Computed values

Q: What does r2SCAN ΔSCF on r2SCAN+rVV10 geometries give for a Si atom (in Cl3Si; bonded to 3 Cl, and to O of the surface) of reacted SiCl4 (split into Cl3Si (on O) and Cl (on Hf)) on OH-terminated amorphous HfO₂ (6.7 OH nm⁻²) (coverage 0.84 × 10¹⁴ cm⁻²) (remark: not checked against measurements; one small patch, and a learned potential made the glass; other products may be lower)?
A: The XPS chemical shift of Si 2p3/2 vs. Si bonded to 4 Cl in SiCl₄(g) is -2.17 eV, the initial-state Si 2p3/2 chemical shift referenced to Si bonded to 4 Cl atoms in the free SiCl₄ molecule is -1.23 eV and the final-state component ΔE_final of the Si 2p3/2 shift from Si bonded to 4 Cl in SiCl₄ gas is -0.94 eV.

Task: estimate the HSE06-D3(BJ)//r2SCAN+rVV10 result for the reaction N-H* + Ru(EtCp)(NC4H4) → N-Ru(EtCp)* + pyrrole (Ru(EtCp)(NC4H4) = (ethylcyclopentadienyl)(pyrrolyl)ruthenium) on amorphous Si3N4 with 4.3 NH2 and 4.3 NH per nm² (1.16 nm² cell) (remark: r2SCAN+rVV10 missed its lab check on barriers; its edge-sharing tetrahedra may be unusually reactive; one patch of a glass that a learned potential made; the slab has a lower form).
Answer: activation barrier from the adsorbed state 1.31 eV and ΔETS (vs. separated reactants) 0.26 eV